When Al_i in Sr2Al2O5 (Ima2) is calculated with r2SCAN with HSE06 band edges (remark: further charges may be stable), the zero phonon line (hole capture at charge +1) is 3.52 eV, the relaxation energy (hole capture at charge +1) is 2.27 eV, the mean phonon energy (hole capture at charge +1) is 48 meV, the lower bound on the Huang Rhys factor (hole capture at charge +1) is 47.0, the classical barrier to nonradiative capture (hole capture at charge +1) is 0.17 eV and the emission peak if radiative (hole capture at charge +1) is 1.25 eV.
We ran r2SCAN with HSE06 band edges on In_Sn in Sr2Sn (Pnma) and found that its zero phonon line (hole capture at charge -1) is 0.37 eV, its relaxation energy (hole capture at charge -1) is 0.11 eV, its emission peak if radiative (hole capture at charge -1) is 0.26 eV and its emission width at 300 K (hole capture at charge -1) is 0.18 eV.
We ran r2SCAN with HSE06 band edges on H_i in magnesium chromate(VI) (MgCrO4) (Cmcm) and found that its zero phonon line (hole capture at charge 0) is 2.40 eV, its relaxation energy (hole capture at charge 0) is 0.91 eV, its mean phonon energy (hole capture at charge 0) is 78 meV, its lower bound on the Huang Rhys factor (hole capture at charge 0) is 11.7, its classical barrier to nonradiative capture (hole capture at charge 0) is 0.61 eV and its emission peak if radiative (hole capture at charge 0) is 1.49 eV.
We ran r2SCAN with HSE06 band edges on N_W in ScWN3 (P21/m) and found that its zero phonon line (electron capture at charge 0) is 1.72 eV, its relaxation energy (electron capture at charge 0) is 0.54 eV, its mean phonon energy (electron capture at charge 0) is 67 meV, its lower bound on the Huang Rhys factor (electron capture at charge 0) is 8.0, its classical barrier to nonradiative capture (electron capture at charge 0) is 0.66 eV and its emission peak if radiative (electron capture at charge 0) is 1.19 eV.
When In_i in CrVO4-type indium orthophosphate is calculated with r2SCAN with HSE06 band edges (remark: further charges may be stable), the zero phonon line (hole capture at charge +1) is 3.05 eV, the relaxation energy (hole capture at charge +1) is 1.26 eV, the mean phonon energy (hole capture at charge +1) is 62 meV, the lower bound on the Huang Rhys factor (hole capture at charge +1) is 20.3, the classical barrier to nonradiative capture (hole capture at charge +1) is 0.64 eV and the emission peak if radiative (hole capture at charge +1) is 1.79 eV.
We ran r2SCAN with HSE06 band edges on Al on Mg's site in Ba2MgSi2O7 (P-421m) and found that its zero phonon line (hole capture at charge 0) is 5.85 eV, its relaxation energy (hole capture at charge 0) is 1.54 eV, its mean phonon energy (hole capture at charge 0) is 52 meV, its lower bound on the Huang Rhys factor (hole capture at charge 0) is 29.6, its classical barrier to nonradiative capture (hole capture at charge 0) is 3.03 eV and its emission peak if radiative (hole capture at charge 0) is 4.32 eV.
When V_O in zinc monoxide (ZnO) (P63mc) (Wyckoff site 2b, x = 1/3, y = 2/3, z = 0.29) is calculated with r2SCAN with HSE06 band edges (remark: further charges may be stable), the zero phonon line (electron capture at charge +1) is 1.23 eV, the relaxation energy (electron capture at charge +1) is 0.91 eV, the mean phonon energy (electron capture at charge +1) is 30 meV, the lower bound on the Huang Rhys factor (electron capture at charge +1) is 30.3 and the classical barrier to nonradiative capture (electron capture at charge +1) is 0.03 eV.
We ran r2SCAN with HSE06 band edges on N_O in corundum-type gallium sesquioxide and found that its zero phonon line (hole capture at charge -1) is 2.32 eV, its relaxation energy (hole capture at charge -1) is 1.06 eV, its mean phonon energy (hole capture at charge -1) is 52 meV, its lower bound on the Huang Rhys factor (hole capture at charge -1) is 20.4, its classical barrier to nonradiative capture (hole capture at charge -1) is 0.37 eV and its emission peak if radiative (hole capture at charge -1) is 1.26 eV.
When As_i in indium monophosphide (InP) is calculated with r2SCAN+rVV10 with HSE06 band edges (remark: further charges may be stable), the zero phonon line (hole capture at charge 0) is 0.88 eV and the relaxation energy (hole capture at charge 0) is 0.63 eV.
We ran r2SCAN+rVV10 with HSE06 band edges on Sb_i in YSbSe3 (P21/m) (remark: further charges may be stable) and found that its zero phonon line (electron capture at charge +1) is 0.68 eV and its relaxation energy (electron capture at charge +1) is 0.61 eV.
When Mg_Sn in Mg2SnGeN4 (Pmn21) is calculated with r2SCAN with HSE06 band edges, the zero phonon line (electron capture at charge -1) is 1.14 eV, the relaxation energy (electron capture at charge -1) is 0.57 eV, the mean phonon energy (electron capture at charge -1) is 61 meV, the lower bound on the Huang Rhys factor (electron capture at charge -1) is 9.4, the classical barrier to nonradiative capture (electron capture at charge -1) is 0.14 eV and the emission peak if radiative (electron capture at charge -1) is 0.56 eV.
When N on O's site in SrSc2(SeO3)4 (P-1) (site 2i at 0.28 0.02 0.68) is calculated with r2SCAN with HSE06 band edges, the zero phonon line (electron capture at charge 0) is 3.80 eV, the relaxation energy (electron capture at charge 0) is 1.18 eV, the mean phonon energy (electron capture at charge 0) is 56 meV, the classical barrier to nonradiative capture (electron capture at charge 0) is 1.45 eV, the emission peak if radiative (electron capture at charge 0) is 2.62 eV and the emission width at 300 K (electron capture at charge 0) is 0.68 eV.